Crystal	Symmetry	Method	Result
Ge14Si17P	Pm, No. 6	r2SCAN	plasma frequency 1.66 eV; root mean square (RMS) electron velocity on the Fermi surface 4.65 ×10⁵ m/s; product of resistivity and mean free path 96.9 ×10⁻¹⁶ Ω m²; plasma frequency along the direction where it is lowest 0.61 eV; maximum plasma frequency 2.42 eV; resistivity × MFP along the best axis 58.0 ×10⁻¹⁶ Ω m²
Cs2Mg3SnAs4	Cm, No. 8	r2SCAN+rVV10	second-order elastic constant C44 16.3 GPa; second-order elastic constant C55 20.0 GPa; second-order elastic constant C66 26.2 GPa; second-order elastic constant C15 2.8 GPa; second-order elastic constant C25 -8.5 GPa; second-order elastic constant C35 -1.0 GPa
C12H6N4	P2_1/c, No. 14	r2SCAN+rVV10	me* (DOS) 8.7 mₑ; effective density of states for electrons at T = 300 K 6.5e+20 cm⁻³; splitting between the lowest and second-lowest conduction bands 0.00 eV; mh* 11 mₑ; density of states effective mass of holes 9.7 mₑ; valence band effective density of states Nv at 300 K 7.6e+20 cm⁻³
Ca3Pd4Si2	C2/m, No. 12	r2SCAN	EFG Vzz (Si) 3.43 ×10²¹ V/m²; electric field gradient asymmetry η at the silicon nucleus 0.11